NiRb2S2 in No. 71, arsenic replacing sulfur, 12.5% As by DFT (PBEsol) (remark: doubtful) → calculated maximum gap around the Fermi energy 0.498 eV